Computed values

We ran DFT (PBE) on YInGa4Al2N8 (Cm) and found that its electron effective mass is 0.20 m_0.